Simulation summary

Q: What does r2SCAN+U give for CuNi3O4 [#65]?
A: The shear modulus is 92 GPa and the Young's modulus is 240 GPa.